Bi3IrO7 (Cmcm)
functional: DFT (r2SCAN)
remark: the magnetic order is undecided
largest atomic moment: 0.29 μB
magnetisation: 0.06 T
size of the spin polarisation at Fermi level: 14 %
lead of parallel spins over the best other order: -1 meV per magnetic atom

Bi2NiO6 (P42/mnm)
functional: hybrid DFT (HSE06)
largest atomic moment: 1.72 μB
magnetisation: 0.00 T
lead of parallel spins over the best other order: -8 meV per magnetic atom